Simulation summary

rev-vdW-DF2 predicts that the reaction cyclo[CH(SiCl3)CHCHCHCH]* → cyclo[CH(SiCl2)CHCHCHCH]* + Cl* on Si-terminated C49-TiSi2(021) (axes a < c < b) (remark: this method missed its lab check; DFT didn't follow the whole path) has an activation energy (E_a) relative to the adsorbed reactant state of 0.67 eV and a transition-state energy referenced to the vapor-phase reactant of -0.54 eV. r²SCAN+rVV10//rev-vdW-DF2 predicts that the reaction BH2OH* → BHOH* + H* on Mo(111) (remark: the same calculation in rev-vdW-DF2 missed its lab check) has an activation energy (E_a) relative to the adsorbed reactant state of 0.16 eV and a transition-state energy referenced to the vapor-phase reactant of -2.04 eV. optB88-vdW//rev-vdW-DF2 gives the reaction IrCl* → Ir* + Cl* on Ir(111) (remark: the same calculation in rev-vdW-DF2 missed its lab check) an activation energy (E_a) relative to the adsorbed reactant state of 1.09 eV. optB88-vdW//rev-vdW-DF2 gives the elementary step Ru(CH₃C(CH₂)C(CH₂)CH₂)_ad → Ru_ad + CH₃C(CH₂)C(CH₂)CH₂_ad on aluminum-terminated RuAl(100) (remark: the same calculation in rev-vdW-DF2 missed its lab check; DFT didn't follow the whole path) an activation energy (E_a) relative to the adsorbed reactant state of 1.45 eV. RPBE//rev-vdW-DF2 predicts that the reaction CH4* → CH3* + H* on Al/Co-terminated CoAl(110) has an activation energy (E_a) relative to the adsorbed reactant state of 0.93 eV and a transition-state energy referenced to the vapor-phase reactant of 0.98 eV. optB88-vdW//rev-vdW-DF2 gives the reaction RhCp(CO)* → Rh(CO)* + (Cp)* on Rh(211) (remark: the same calculation in rev-vdW-DF2 missed its lab check; the saddle has no imaginary mode on a rigid slab) an activation energy (E_a) relative to the adsorbed reactant state of 0.38 eV. rev-vdW-DF2 predicts that the reaction Pt(acac)* → Pt* + acac* on Si-terminated PtSi(011) (axes b < a < c) (acac: acetylacetonate) (remark: this method missed its lab check) has an activation energy (E_a) relative to the adsorbed reactant state of 0.53 eV. r²SCAN+rVV10//rev-vdW-DF2 gives CH₃NH₂* → CH₃* + NH₂* over Ni-terminated δ-Ni₂Si (100) (b < a < c) (remark: the same calculation in rev-vdW-DF2 missed its lab check) an activation energy (E_a) relative to the adsorbed reactant state of 1.94 eV and a transition-state energy referenced to the vapor-phase reactant of 0.35 eV. r²SCAN+rVV10//rev-vdW-DF2 gives the reaction MoH2Cp2* → MoH2(cyclo[CCHCHCHCH])(Cp)* + H* on Si-terminated tetragonal MoSi2(112) (remark: the same calculation in rev-vdW-DF2 missed its lab check; the surface itself rearranges; the barrier may be too low, as DFT didn't follow the whole path; a much lower path may exist) an activation energy (E_a) relative to the adsorbed reactant state of 1.29 eV and a transition-state energy referenced to the vapor-phase reactant of -0.16 eV. rev-vdW-DF2 gives the reaction Ru(EtCp)(dmpd)* → Ru(EtCp)* + dmpd* on Ru(10-11) (dmpd: 2,4-dimethylpentadienyl) (remark: this method missed its lab check; the path may rise further; only an estimate, as no saddle converged) an activation energy (E_a) relative to the adsorbed reactant state of 0.49 eV and a transition-state energy referenced to the vapor-phase reactant of -1.31 eV. RPBE//rev-vdW-DF2 predicts that *CHNH → *HCN + *H on the Al/Ir-terminated IrAl(110) facet has an activation energy (E_a) relative to the adsorbed reactant state of 1.43 eV. rev-vdW-DF2 predicts that the reaction Al(C2H5)2(Cp)* → Al(C2H5)(Cp)* + C2H5* on Al-terminated θ-CuAl2(001) (remark: this method missed its lab check) has an activation energy (E_a) relative to the adsorbed reactant state of 0.25 eV and a transition-state energy referenced to the vapor-phase reactant of -0.91 eV.